[RPBE] Cu3Pd12SnS7 (R3m), (10-11) surface (remark: relaxed again to a volume 9% larger than its try's): DFT (RPBE) adsorption energy for H* = -0.03 eV
[RPBE] Sc₂Ti₆TaN₉ (P-31m, trigonal), (11-22)-oriented surface, slab: large: DFT (RPBE) adsorption energy for H* = -0.32 eV
[RPBE] m-Nb₁₂O₂₉, (001)-oriented surface: DFT (RPBE) adsorption energy for H* = 0.79 eV
[RPBE] Hf₃As₃Te (I-43m, cubic), (100)-oriented surface: DFT (RPBE) adsorption energy for H* = 0.30 eV, OH adsorption energy using the revised PBE functional of Hammer, Hansen and Nørskov = -0.77 eV, ΔE_H* − ΔE_OH* from RPBE = 1.07 eV
[RPBE] Pt₂CuGa (I4/mmm, tetragonal), (112)-oriented surface: DFT (RPBE) adsorption energy for H* = -0.40 eV, DFT (RPBE) adsorption energy for S* = -0.88 eV, hydrogen adsorption energy minus sulfur adsorption energy calculated with the RPBE functional = 0.48 eV
[RPBE] LuMg₂Ni (Cmcm, orthorhombic), (010)-oriented surface, slab: large: DFT (RPBE) adsorption energy for H* = -0.03 eV, CO adsorption energy using the revised PBE functional of Hammer, Hansen and Nørskov = -0.36 eV, ΔE_H* − ΔE_CO* from RPBE = 0.33 eV
[RPBE] RhCu₁₂Ga₃ (P4/mmm, tetragonal), (114)-oriented surface: DFT (RPBE) adsorption energy for H* = -0.40 eV, CH₃ adsorption energy using the revised PBE functional of Hammer, Hansen and Nørskov = 1.07 eV, ΔE_H* − ΔE_CH₃* from RPBE = -1.46 eV
[RPBE] YMgAu₂Sn₂ (P-4m2, tetragonal), (110)-oriented surface, slab: large: DFT (RPBE) adsorption energy for H* = 0.16 eV, CO adsorption energy using the revised PBE functional of Hammer, Hansen and Nørskov = -0.64 eV, ΔE_H* − ΔE_CO* from RPBE = 0.80 eV
[RPBE] Ni₇Cu₄Al (Pmmm, orthorhombic), (103)-oriented surface: DFT (RPBE) adsorption energy for H* = -0.58 eV, OH adsorption energy using the revised PBE functional of Hammer, Hansen and Nørskov = -0.19 eV, ΔE_H* − ΔE_OH* from RPBE = -0.39 eV
[RPBE] LiPd₂ScTe₂ (P-4m2, tetragonal), (110)-oriented surface: DFT (RPBE) adsorption energy for H* = 0.49 eV
[RPBE] Mo2CoAs3 (P21/m), (001) surface, slab: large: DFT (RPBE) adsorption energy for H* = -0.22 eV, DFT (RPBE) adsorption energy for Cl* = -0.59 eV, hydrogen adsorption energy minus chlorine adsorption energy calculated with the RPBE functional = 0.38 eV
[RPBE] Ni₃Rh₂AgGa₄Bi (P4/nmm, tetragonal), (100)-oriented surface, slab: large: DFT (RPBE) adsorption energy for H* = -0.13 eV
[RPBE] Ti2CuGa5 (P4/mmm), (201) surface: DFT (RPBE) adsorption energy for H* = -0.26 eV
[RPBE] Rh₂BiSb (P2₁/m, monoclinic), (001)-oriented surface: DFT (RPBE) adsorption energy for H* = -0.08 eV
[RPBE] K₁₆Zn₈OTe₁₅ (Pmn2₁, orthorhombic), (010)-oriented surface (remark: relaxed again to a volume 13% larger than its try's): DFT (RPBE) adsorption energy for H* = 1.34 eV
[RPBE] CaCoPt5Sb (P4/mmm), (112) surface: DFT (RPBE) adsorption energy for H* = -0.54 eV, OH adsorption energy using the revised PBE functional of Hammer, Hansen and Nørskov = 0.02 eV, ΔE_H* − ΔE_OH* from RPBE = -0.55 eV
[RPBE] Rh₂SnAs (P2₁/c, monoclinic), (010)-oriented surface, slab: large: DFT (RPBE) adsorption energy for H* = -0.18 eV
[RPBE] Ni₇Cu₄Zn (P6₃, hexagonal), (0001)-oriented surface: DFT (RPBE) adsorption energy for H* = -0.15 eV
[RPBE] Mg₂Ti₃Pd₁₇Au₆ (P4/mmm, tetragonal), (001)-oriented surface: DFT (RPBE) adsorption energy for H* = -0.30 eV, OH adsorption energy using the revised PBE functional of Hammer, Hansen and Nørskov = 0.64 eV, ΔE_H* − ΔE_OH* from RPBE = -0.94 eV
[RPBE] MnIrBi4 (P21212), (102) surface, slab: large: DFT (RPBE) adsorption energy for H* = -0.10 eV, DFT (RPBE) adsorption energy for S* = -0.32 eV, hydrogen adsorption energy minus sulfur adsorption energy calculated with the RPBE functional = 0.22 eV
[RPBE] Zr₃₃PdAu₁₁C₃₀ (P3, trigonal), (0001)-oriented surface: DFT (RPBE) adsorption energy for H* = 0.02 eV, OH adsorption energy using the revised PBE functional of Hammer, Hansen and Nørskov = 1.05 eV, ΔE_H* − ΔE_OH* from RPBE = -1.03 eV
[RPBE] NdMo₆Sb₂Te₆ (R-3, rhombohedral), (11-20)-oriented surface: DFT (RPBE) adsorption energy for H* = -0.12 eV
[RPBE] CaCoPt₄AuSn (Pmmn, orthorhombic), (001)-oriented surface: DFT (RPBE) adsorption energy for H* = -0.47 eV, OH adsorption energy using the revised PBE functional of Hammer, Hansen and Nørskov = -0.44 eV, ΔE_H* − ΔE_OH* from RPBE = -0.03 eV
[RPBE] Mg₂RhCuSb₂ (I-42d, tetragonal): DFT (RPBE) adsorption energy for H* = -0.25 eV